Calculated properties

an In dangling bond (backed by two P and one O) near the interface of HfO2 on In-terminated InP(001), 0.9 Å into the InP from interface 2, the lower cation-terminated (001) face of InP against HfO2, total charge +1, reaction: In-H → bare In + H in a nearby bond by r2SCAN + harmonic transition-state theory (remark: one path at one site in one model; more than one step, with one saddle converged; the products have a lower arrangement; only H's modes are counted; no tunnelling; not checked against measurements) -> k_r,H/k_r,D at 125 °C 1.9, k_r,H/k_r,D at 400 °C 1.6